- a-InGaO (In:Ga = 3:1), In atom (bonded to 5 O at 2.05 to 2.24 Å), pristine structure from quench run 7: r2SCAN meta-GGA (remark: such values missed their lab check, which had only other elements; a learned potential made the glass) ¹¹⁵In quadrupolar coupling constant C_Q -267 MHz, EFG tensor asymmetry 0.58
- zinc-blende ZnS, Nᵢ migration, path: the lowest for long-range travel, charge -1: DFT (PBEsol) (remark: a rival form or path lies close; not checked against measurements) ΔVm (> 0 if the migration barrier rises under compression) 0.5 Å³, minimum ∂Em/∂ε_biax over orientations, (001) plane, tensile strain positive -74 meV/%, maximum ∂Em/∂ε_biax over orientations, (001) plane, tensile strain positive 51 meV/%, minimum strain derivative of the migration barrier over orientations, uniaxial stress along [110] (tensile strain positive) -49 meV/%, max. dE_m/dε over orientations (uniaxial stress ∥ [110], tensile ε > 0) 43 meV/%
- a-InGaO (In:Ga = 2:1), O atom (neighbours Ga at 1.83 Å (which has 4 O), In at 2.14 Å (7 O), In at 2.33 Å (5 O); H at 2.24 Å; 2.24 Å from the defect) at an O vacancy holding one H (charge -1; as H on metal; the missing O was bonded to 2 In and 1 Ga; nearest metals Ga at 1.6 Å, In at 1.9 Å, In at 2.4 Å, In at 3.1 Å and Ga at 3.1 Å): r2SCAN meta-GGA (remark: such values missed their lab check; a learned potential made the glass; metals trap two of the electrons, and in HSE06 such forms are almost never as stable as charge +1) C_Q (e²qQ/h) of ¹⁷O 3.19 MHz, EFG tensor asymmetry 0.83
- amorphous InGaZnO4 of low density (5.53 g/cm³), metal atom (of those within 4 Å) whose 1s level changes most at an O vacancy (charge +2): r2SCAN ΔSCF (remark: not checked against measurements; a learned potential made the glass; some sites include a lasting rearrangement of the glass) Zn 2p binding energy shift scatter (1σ, 9 sites where the selected atom is Zn) 0.40 eV
- a-InZnO (In:Zn = 1:2), O atom (neighbours Zn at 1.98 Å (which has 4 O), In at 2.06 Å (5 O), In at 2.10 Å (5 O); 2.53 Å from the defect) at an O vacancy (charge 0; the missing O was bonded to 2 In and 2 Zn; nearest metals In at 2.0 Å, Zn at 2.0 Å, Zn at 2.1 Å, In at 2.4 Å and Zn at 3.4 Å): r2SCAN with a full core hole (remark: such values missed their lab check; a learned potential made the glass; it may ionize in a larger cell) O K-edge NEXAFS onset shift referenced to the same atom without the defect -0.08 eV, shift of the intensity-weighted mean energy of the O K-edge absorption vs. the same atom with the defect absent -0.12 eV
- aqueous-phase ligand substitution [CuI(H₂O)₃] + I⁻ → [CuI₂(H₂O)]⁻ + 2 H₂O: PBE0-D3(BJ)/SMD//B3LYP-D4 with no outer waters (remark: the same calculation in ωB97M-V/SMD missed its lab check; the method's mean absolute error on like measurements is 10.0 log units) common logarithm of the equilibrium binding constant at 25 °C 9.4
- fluorinated m-HfO₂(1̄11) with 18.3 F/nm², top Hf atom (originally bonded to 6 F; already out on the surface, 6.3 Å from its lattice site) carrying 4 SCH3 (the surface has 4 F fewer), 1.31 nm² supercell with the surface rebuilt: r2SCAN+rVV10 (remark: includes a rearrangement of the surface; the surface has many rebuilt forms, and lower ones may exist; the surface is metastable, as it has a lower form) Bader charge q of the hafnium atom 2.33 e, total ligand charge by Bader partitioning -1.89 e, displacement of the Hf atom away from the surface -0.17 Å, shortest bond distance from the Hf atom to the surface 2.23 Å, number of remaining Hf–surface bonds 2
- amorphous In-Ga oxide (In:Ga = 1:2), O atom (bonded to 1 In and 2 Ga at 1.83 to 2.09 Å) (the lower in coupling of 2 such), defect-free, quenched sample 5: HSE06 on r2SCAN geometries (remark: such values missed their lab check; a learned potential made the glass; the sign means little, as η is near 1) C_Q (e²qQ/h) of ¹⁷O -5.05 MHz
- wurtzite AlN (P63mc), Ge on Al's site next to a vacancy of N, charge -1, spin 1/2, about Cs symmetry, nucleus: Al with 3 N at 1.94 to 1.98 Å, with the most spin: r2SCAN on HSE06 geometries (remark: this charge is never the stable one) aluminum-27 nuclear quadrupole coupling eQV_zz/h 5.33 MHz, spin density integrated over the atom's Voronoi cell 0.201 electrons
- a-GaZnO (Ga:Zn = 2:1), Zn atom (bonded to 4 O; 2.65 Å from the defect) at interstitial H (charge -1; as H on metal; nearest metals Ga at 1.7 Å, Ga at 1.8 Å, Zn at 2.7 Å, Zn at 3.0 Å and Ga at 3.1 Å): r2SCAN meta-GGA (remark: not checked against measurements; a learned potential made the glass; usually not the lowest form at this charge; without the cell's charged background, about 0.2 eV higher per unit of positive charge; with the core hole its sign may differ) initial-state chemical shift of the Zn 1s binding energy from its mean in the defect-free film -0.17 eV, initial-state contribution to the Zn 1s binding energy shift, referenced to the same atom with no defect present -0.17 eV
- GaN(0001) with 75% of the surface Ga atoms terminated by NH₂ and 25% by NH₃, after adsorption of 1.0 HF/nm², cell area 1.05 nm²: r2SCAN+rVV10 (remark: the polar slab has an unscreened field) E_VBM − E_vac for the upper half of the slab -5.15 eV, lowest unoccupied state in the upper half of the slab, referenced to the vacuum level -1.64 eV
- bare Cu₂O (111) substrate, surface Cu atom (bonded to O, and to 2 C of the adsorbate; 0.4 Å below the adsorbate-free surface's top heavy atom) beside intact adsorbed Ru(EtCp)2, adsorption density 0.81 nm⁻²: HSE06 ΔSCF on r2SCAN+rVV10 geometries (remark: its lab check passed, but had no case like this; another termination may be more stable; the surface is metastable, as it has a lower form; its calibration, in a metal, may not carry over; less sure for a transition metal in a compound) Cu 2p3/2 core-level binding energy (CLBE, from the surface's pre-adsorption vacuum level, aligned to one measured peak) 938.00 eV
- GaF₃ (011̄2) facet at its site of sixfold coordination, reaction GaBr* + F* + HBr(g) → GaBr2* + HF(g) at a top Ga atom (originally bonded to 6 F), cell area 2.01 nm²: RPBE//r2SCAN+rVV10 (remark: not checked against measurements; a state may be metastable) ΔE_uptake of the ligand 0.38 eV
- protolytic cleavage of a ligand from VCl₄ by HN(CH₃)₂ yielding V(N(CH₃)₂)Cl₃ and HCl in the gas phase: transition-state theory with Eckart tunneling on r2SCAN-D4//ωB97X-D3(BJ) (remark: the same calculation in ωB97M-V missed its lab check on rates) decadic logarithm of the reaction rate constant in cm³ per molecule per second at 100 °C in the high-pressure limit -15.6, decadic logarithm of the reaction rate constant in cm³ per molecule per second at 200 °C in the high-pressure limit -15.3, decadic logarithm of the reaction rate constant in cm³ per molecule per second at 300 °C in the high-pressure limit -15.0, decadic logarithm of the reaction rate constant in cm³ per molecule per second at 400 °C in the high-pressure limit -14.8
- m-hafnium oxide, S-Nb pair (S_O–Nb_Hf), charge -1, spin 1, on the O site with 3 Hf at a mean 2.08 Å, about C1 symmetry, nucleus: S with 1 Nb at 2.34 Å, 3 Hf at 2.37 to 3.06 Å and 1 O at 2.69 Å, part of the defect, 2.34 Å from the atom with the most spin: HSE06 hybrid DFT ³³S nuclear quadrupole coupling constant -7.00 MHz, asymmetry parameter of the electric-field-gradient (EFG) tensor 0.56, spin density integrated over the atom's Voronoi cell 0.051 electrons, atomic s spin population ρs (PAW sphere) -0.002 electrons, net p-electron spin within the atom's projector augmented-wave sphere -0.010 electrons, d contribution to the site's PAW-sphere spin magnetisation 0.016 electrons
- intergranular diffusion of F along the Σ5 (310)[001] symmetrical tilt boundary in fcc Cu: r2SCAN meta-GGA (remark: this method missed its lab check) migration energy of the substitutional fluorine–copper vacancy complex along [001] 0.62 eV, migration energy of the substitutional fluorine–copper vacancy complex along [13̄0] 0.89 eV, F interstitial migration barrier along [001] 0.35 eV, F interstitial migration barrier along [13̄0] 0.83 eV
- β-Si₃N₄(0001) surface with 6.0 NH₂ and 6.0 NH groups per nm², etch step (*N)Si(OH)3 + H2O(g) + NH3(g) → *NH + NH3(g) + Si(OH)4(g) (H2O breaking the last Si-N back bond, with NH3 as the proton's relay; once the site has reacted with 2 H2O), cell area 1.50 nm²: HSE06-D3(BJ)//r2SCAN+rVV10 (remark: not checked against measurements) reaction energy ΔE = E(separated products) − E(separated reactants) 0.00 eV
- SF₆ adsorbed at a hydroxylated wurtzite ZnO(0001) surface bearing 5.6 OH in bridging sites per nm², molecular adsorbate, areal density 0.92 nm⁻²: HSE06-D3//r2SCAN+rVV10 (remark: not checked against measurements; the slab has an unscreened polarization field) adsorption energy (negative if bound) -0.28 eV
- clean GaSb(110), reaction H2Se(g) → SeH* + H* (dissociative adsorption; SeH goes to the Ga atom and H to the Sb atom) at two bonded surface atoms (bare Ga and bare Sb), 1.58 nm² cell: r2SCAN+rVV10 (remark: not checked against measurements) precursor-state adsorption energy before reaction (negative = bound) -0.82 eV, energy of reaction, from isolated reactants to product -0.96 eV
- sapphire (alumina), Hf-F pair (Hf_Al–F_O), charge -2, atom: Al with 1 F at 1.82 Å and 5 O at 1.96 to 2.10 Å, 1.8 Å from the defect: PBEsol ΔSCF on r2SCAN geometries (remark: such values missed their lab check, which had only other elements) Al 2p core-level binding energy shift from the defect-free crystal -1.84 eV
- In₂O₃ in the amorphous phase, O atom (bonded to 4 In; 2.84 Å from the defect) at an O vacancy holding two H (charge +2; as one H on metal and a hydroxyl; the missing O was bonded to 3 In; nearest metals In at 2.2 Å, In at 2.3 Å, In at 2.4 Å, In at 3.2 Å and In at 3.2 Å): LAK on r2SCAN geometries (remark: such values missed their lab check; a learned potential made the glass) C_Q (e²qQ/h) of ¹⁷O -2.05 MHz
- Ga,P-codoped polar orthorhombic Hf₀.₅Zr₀.₅O₂ (Pca2₁) with 6.25% Ga and 6.25% P on the cation sites, stress-free, Hf₁₄Zr₁₄Ga₂P₂O₆₄ SQS supercell, one configuration: DFT-LDA (remark: not checked against measurements) average high-frequency dielectric constant ε∞ 5.13
- short-circuited Ru(0001)/ZrO₂(111)/Ru(0001) capacitor with a polar Pca2_1 film, 6 cation planes thick, hcp Ru strained to fit the film, abrupt single-domain model, polarization counted from cubic fluorite, with 1/2 F added for each outermost cation at its top interface: r2SCAN+rVV10 (remark: not checked against measurements; rough, as the potential in the film isn't linear; such voltages were far off in lab checks, mostly with the wrong sign) built-in bias from the top-minus-bottom electron barrier difference at zero electric displacement -0.02 V
- Ti₂AlN (P6₃/mmc, No. 194), Inᵢ migration: optB86b-vdW on r2SCAN geometries (remark: not checked against measurements) Em in the (001) plane 0.90 eV, upper limit on the migration energy for diffusion in all three dimensions 11.85 eV, transition-state solution energy of In, highest saddle, vs. elemental bulk In 3.45 eV